Computed values

Calculations on the Ga vacancy neighboring a Ca atom occupying a Ga lattice site in β-gallium(III) oxide (charge -1, spin 1/2, on the Ga site with 4 O at a mean 1.84 Å and the Ga site with 6 O at a mean 2.00 Å, about C1 symmetry, nucleus: Ga with 5 O at 1.87 to 2.05 Å, 3.85 Å from the atom with the most spin) with PBEsol on HSE06 geometries (remark: the isotropic part lacks core polarization) yield a Fermi contact term for ⁶⁹Ga of -5.05 MHz and a dipolar hyperfine coupling T(⁶⁹Ga) (A∥ = A_iso + 2T) of 0.71 MHz.
With r2SCAN+rVV10//rev-vdW-DF2, we obtain for the reaction Si2Cl6* → 2 SiCl3* on Si-terminated IrSi(011) (axes b < a < c) precovered with 2.5 CH2CHCH2 per nm² (1.57 nm² surface supercell) (remark: the same calculation in rev-vdW-DF2 missed its lab check on clean surfaces' barriers; the barrier may be too high, as the path starts above the reactants' lowest state; the barrier may be too low, as DFT didn't follow the whole path) an intrinsic activation energy of the surface step, from the adsorbed reactant of 2.86 eV and an energy of the activated complex relative to the reactant in the gas phase of 2.29 eV.